DFT results

HfO₂ [Pca2₁] (-1% uniaxial strain parallel to [010]) was studied in r²SCAN, where its energy relative to the unstrained cell equals 1.261 meV/atom and its uniaxial stress, positive in tension equals -3.447 GPa.
Within MS1, RaIn2Br6 [R3] is found to have an electron effective mass of 1.18 electron masses.
Within GGA-PBEsol, Pt2Mo-type Ni₂V (uniaxial ε_[001] = +3%, ε⊥ = 0) is found to have a lowest optical phonon at the zone centre (negative if imaginary) of 187.1 cm⁻¹.
AlLuO₈Ta₂ [Imm2] was studied in r²SCAN+D3(BJ), where its hole mass (harmonic mean over directions) equals 1.721 m_e.